Computed values

Crystal; Space group; Functional; Bulk modulus K [GPa]
Sc6GaAs2S3; C2/m; r2SCAN; 91
Al1 Sn1 Sr1 Zn2; I4mm; r2SCAN; 55